Q: What does transition-state theory on optB88-vdW//r2SCAN+rVV10 give for the reaction Ru(tmm)(CO)3 → Ru(tmm)(CO)2* + CO (Ru(tmm)(CO)3 = tricarbonyl(trimethylenemethane)ruthenium) on non-crystalline Si3N4 with areal densities of 4.3 F and 4.3 NH per square nanometre (1.16 nm² supercell, gas pressure 10 Pa) (remark: r2SCAN+rVV10 missed its lab check on sticking probabilities; its edge-sharing tetrahedra may be unusually reactive; one patch of a glass that a learned potential made; the slab has a lower form; with estimated vibrations)?
A: The log10 of the net rate per site in s⁻¹ at 150 °C, ignoring competing reactions is -12.7, the log10 of the net rate per site in s⁻¹ at 250 °C, ignoring competing reactions is -10.2, the log10 of the net rate per site in s⁻¹ at 350 °C, ignoring competing reactions is -8.5 and the log10 of the net rate per site in s⁻¹ at 450 °C, ignoring competing reactions is -7.3.

Task: estimate the LC-ωPBE-D3(BJ)/SMD//B3LYP-D4 result for the aqueous cleavage of the Si-N bond of SiF3-NHSiH3 (a cluster model of silicon nitride) by HF with H3O⁺ (3 further explicit waters, etchant at 1 mol/L, its parts already together, associative path) (remark: this method missed its lab check; the change with temperature is unreliable; rough, as its top isn't a saddle; ωB97M-V's Si-N barriers are far below those from measured etch rates).
Answer: common logarithm of the transition-state theory (TST) rate per bond per second with 1 molar pre-associated etchant at 80 °C 3.7

Task: estimate the r2SCAN with half a core hole result for an O atom (neighbours Ga at 1.86 Å (which has 5 O), Ga at 1.88 Å (4 O), Ga at 1.90 Å (5 O)) in a-Ga2O3 (no defects, quench no. 4, restructured to lower energy, spectral broadening 1 eV, energy calibration based on the experimental peak position of ZnO) (remark: such values missed their lab check; a learned potential made the glass).
Answer: O K-edge XANES onset energy at σ = 0.25 Mb 533.16 eV, center of gravity of the O K-edge absorption from 528 to 548 eV 539.70 eV, E_peak (O K-edge XAS, peak 1 of 5) 534.5 eV, photon energy of O K-edge absorption peak 2 of 5 537.3 eV, O K-edge XANES peak position (peak 3 of 5) 539.4 eV and oxygen K-edge absorption peak energy (4th of 5 peaks) 541.5 eV

Q: What does DFT (r2SCAN) give for carbon in an interstitial position (C_i) in HfSi in Pnma, #62?
A: The Ω_rel (supercell size: 192 sites) is 7.0 Å3, the shortest defect–Hf distance is 2.10 Å and the Bader charge of the C defect atom is -2.15 e.

Q: What does rev-vdW-DF2 give for the reaction H2* → 2 H* on Si-terminated C54-TiSi2(111) precovered with 8.8 Si per nm² (1.36 nm² cell) (remark: not checked against measurements)?
A: The reaction energy relative to isolated adsorbed species, without coadsorbate interactions is -0.37 eV.

Q: What does ωB97M-V//r2SCAN+rVV10 give for NO adsorbed on Si(100)-(2×1), with one OH and one H on each dimer, and every OH on the same side of the row (coverage 0.85 per nm², intact) (remark: not checked against measurements; at best metastable, as a reacted form is lower in r2SCAN+rVV10)?
A: The binding energy to the surface (negative if bound) is -0.21 eV.

Q: What does transition-state theory on ωB97M-V//r2SCAN+rVV10 give for the reaction O-H* + (O)2AlCl* → (O)3Al* + HCl (later ligand exchange; following O-H* + AlCl3 → O-AlCl2* + HCl and then O-H* + O-AlCl2* → (O)2AlCl* + HCl; the grafted Al is bonded to two O and one OH of the surface) on amorphous SiO2 surface bearing 4.1 OH groups per nm² (1.45 nm² simulation cell) (remark: r2SCAN+rVV10 missed its lab check on barriers; one patch of a glass that a learned potential made; the products lie above the transition state)?
A: The base-10 logarithm of the barrier-crossing rate constant in s⁻¹ at 100 °C is 0.1, the base-10 logarithm of the barrier-crossing rate constant in s⁻¹ at 200 °C is 2.8, the base-10 logarithm of the barrier-crossing rate constant in s⁻¹ at 300 °C is 4.6 and the base-10 logarithm of the barrier-crossing rate constant in s⁻¹ at 400 °C is 5.9.

Q: What does r2SCAN+rVV10 give for GeH2 adsorbed on bare Cu(111) (coverage 1.14 per nm², reacted: split into Ge (on Cu) and 2 × H (on Cu), 2 Ge-H bonds opened) (remark: this method missed its lab check; other products may be lower)?
A: The E_ads for reactive adsorption from the gas phase (negative if exothermic) is -3.27 eV.

Task: estimate the r2SCAN+rVV10 result for Pd interstitial impurity inside a free-standing trigonal-prismatic (2H) WSe2 monolayer.
Answer: charge state with the lowest formation energy at midgap EF 0.00 e

Q: What does r2SCAN+rVV10 on r2SCAN geometries give for Ga interstitial in a-In2O3 (in charge state +3, mean value across supercells) (remark: not checked against measurements; a learned potential made the glass)?
A: The migration barrier over 10 Å from the lowest-energy site is 2.54 eV.

Q: What does RPBE//rev-vdW-DF2 give for MoO2(C2H5)F* + H* → MoO2F* + C2H6* on Mo(110) (remark: this method puts whole depositions too far uphill)?
A: The reaction energy relative to isolated adsorbed species, without coadsorbate interactions is -0.16 eV.

Task: estimate the r2SCAN+rVV10//rev-vdW-DF2 result for CHCHCHCHCO* + O* → CCHCHCHCO* + OH* on Rh(111) (remark: the same calculation in rev-vdW-DF2 missed its lab check; the slab's lower magnetic state isn't used).
Answer: E_act vs. separately adsorbed reactants 1.60 eV

Q: What does B3LYP-D4/C-PCM give for the first intermediate in the aqueous cleavage of the Si-N bond of Si(OH)3-N(SiH3)2 (a cluster model of silicon nitride) by water (3 further explicit waters, in pure water, associative path; at this point: adduct)?
A: The distance between the central Si and the leaving N is 1.764 Å.

Q: What does r2SCAN on r2SCAN+rVV10 geometries give for an N atom (bonded to 3 Si, and to Ir of the surface) of intact adsorbed trisilylamine on Ir(111) with one fcc-bound O atom per four top-layer Ir atoms (2×2 periodicity) (0.98 nm⁻² coverage) (remark: at best metastable, as a reacted form is lower)?
A: The Q_Bader of N (ground state) is -2.15 e, the Q_Bader of N (final state, incl. core-hole charge) is -1.70 e and the Bader electrons gained by the adsorbate upon core-hole creation (overestimates the charge transfer) is 0.46.

Task: estimate the hybrid DFT (HSE06) result for monoclinic P21/c ZrO2 with uncompensated V_O on 3.12% of the O sites (Zr32O62 supercell, cell shape and volume relaxed to zero stress) (remark: not checked against measurements).
Answer: average low-frequency dielectric constant at constant strain 19.4, ⟨ε∞⟩ 4.99, lowest principal clamped static permittivity ε^S 16.2, intermediate principal low-frequency dielectric constant at constant strain, ionic plus electronic 20.1 and highest principal static relative permittivity at constant strain 21.8

Task: estimate the ωB97M-V//ωB97X-D3(BJ) result for the ligand redistribution IrF6(g) + Zn(C2H5)2(g) → Ir(C2H5)F5(g) + Zn(C2H5)F(g) (remark: not checked against measurements; strong spin-orbit coupling is left out).
Answer: enthalpy of reaction at 298 K -148.5 kJ/mol, Gibbs free energy change for the reaction at 100 °C and 1 bar -158.1 kJ/mol, Gibbs free energy change for the reaction at 200 °C and 1 bar -160.5 kJ/mol, Gibbs free energy change for the reaction at 300 °C and 1 bar -163.0 kJ/mol and Gibbs free energy change for the reaction at 400 °C and 1 bar -165.4 kJ/mol

Task: estimate the optB88-vdW//r2SCAN+rVV10 result for the reaction O-H* + Ru(dmpd)2 → O-Ru(dmpd)* + Hdmpd (Ru(dmpd)2 = bis(2,4-dimethylpentadienyl)ruthenium) on a-TiO2 with an OH site density of 4.1 sites/nm² (1.46 nm² periodic slab model) (remark: r2SCAN+rVV10 missed its lab check on barriers; one patch of a glass that a learned potential made).
Answer: transition-state energy relative to the adsorbed state 0.55 eV and energy of the transition state with respect to the separated reactants -0.93 eV

Q: What does ωB97M(2)//PBE0-D3(BJ) give for the gas-phase reaction Si(CH3)3(OH) → Si(CH2)(CH3)2 + H2O (remark: not checked against measurements)?
A: The reaction enthalpy at 298 K is 315.4 kJ/mol.

Task: estimate the DD-PBE0 on r2SCAN+rVV10 geometries result for anatase-type TiO2 (coherent (001) epitaxy on SrVO3, no misfit relaxation, film symmetry I41/amd) (remark: not checked against measurements).
Answer: theoretical bandgap energy 3.37 eV

Q: What does DFT (PBEsol) give for monoclinic (P21/c) HfO2 with Sc on 3.12% of cation sites and F on 1.56% of anion sites (fully relaxed, single Hf31ScO63F SQS) (remark: not checked against measurements)?
A: The energy relative to the polar orthorhombic Pca2_1 phase is -59.7 meV per formula unit.

Task: estimate the transition-state theory on optB88-vdW//r2SCAN+rVV10 result for bis(tert-butylimido)bis(dimethylamido)molybdenum adsorbed on a full inhibitor layer of bis(dimethylamino)dimethylsilane (bound by SiMe2(NMe2)2 → SiC4H12N* + C2H6N*; 1.3 per nm²) on W(110) (clean surface) (1.48 nm² supercell, gas pressure 10 Pa) (remark: not checked against measurements; with estimated vibrations).
Answer: log10 θeq of the intact molecule at 250 °C, neglecting reactions -7.2

Task: estimate the PBEsol + Boltzmann transport with a constant relaxation time result for LuPt2Si2 in I4/mmm, #139 (cell and coordinates from the r²SCAN meta-GGA) (remark: the same calculation in r2SCAN missed its lab check on Hall coefficients for a constant mean free path; a component's sign depends on the scattering that is assumed).
Answer: 295 K ordinary Hall coeff. (low field, B along a, − for electrons, + for holes) 1.84 ×10⁻¹⁰ m³/C, RH (ordinary, B → 0, B ∥ c, T = 295 K, negative if electron-like) -0.562 ×10⁻¹⁰ m³/C and direction-averaged initial slope dρ_H/dB of the ordinary Hall resistivity at 295 K (negative if electron-like) 1.04 ×10⁻¹⁰ m³/C

Q: What does DD-RSH-CAM give for K on Hf's site in monoclinic HfO2 in P21/c?
A: The r_min(K–O), charge state q = +1 is 2.32 Å, the displacement of K from the lattice site in charge state +1 is 0.90 Å, the r_min(K–O), charge state q = 0 is 2.29 Å, the displacement of K from the lattice site in charge state 0 is 0.22 Å, the r_min(K–O), charge state q = -1 is 2.31 Å and the displacement of K from the lattice site in charge state -1 is 0.19 Å.

Task: estimate the PW6B95-D3(BJ)//ωB97X-D3(BJ) result for the gas-phase ligand exchange via proton transfer TaF5 + CH3CH(CH3)OH → Ta(CH3CH(CH3)O)F4 + HF (remark: the same calculation in ωB97M-V missed its lab check on transition metals' reaction enthalpies).
Answer: enthalpy of reaction at 298 K -3.0 kJ/mol